Calculated properties

At the r²SCAN level, a rhombohedral intermetallic W6Mo(10-10) slab (space group R-3) shows a γ_surf of 3.64 J/m2. At the r²SCAN level, the (041) face of orthorhombic W2AlB2 (tungsten aluminum boride) (space group Cmmm) shows a γ_surf of 2.44 J/m2. According to r²SCAN, an orthorhombic intermetallic CaPdGa(210) slab (space group Pnma) has a γ_surf of 0.99 J/m2. At the r²SCAN level, a rhombohedral CaBa2C6O6N6(0001) slab (space group R-3) shows a γ_surf of 0.35 J/m2. According to r²SCAN, the (010) surface of Rh8Zn5B4 (space group Cmmm) has a γ_surf of 1.83 J/m2. At the r2SCAN+rVV10 level, a tetragonal InAs2Te(110) slab (space group P4/mmm) (remark: perhaps lowered by a distortion) shows a γ_surf of 0.20 J/m2. At the r²SCAN level, the (010) face of orthorhombic TiVB3 (titanium vanadium boride) (space group Cmcm) shows a γ_surf of 4.00 J/m2. At the r²SCAN level, a monoclinic intermetallic Fe7Ni3(30-1) slab (space group C2/m) shows a γ_surf of 2.31 J/m2. At the r²SCAN level, the (101) face of tetragonal Li2MgZrO4 (lithium magnesium zirconium oxide) (space group I-4m2) shows a γ_surf of 1.13 J/m2. According to r²SCAN, an orthorhombic intermetallic Ba2Zn3In5(130) slab (space group Ibam) has a γ_surf of 0.69 J/m2. At the r²SCAN level, the (103) surface of SrLaFeO4 (space group I4mm) shows a γ_surf of 1.21 J/m2. At the r²SCAN level, an orthorhombic CoLa2O4(100) slab shows a γ_surf of 0.96 J/m2.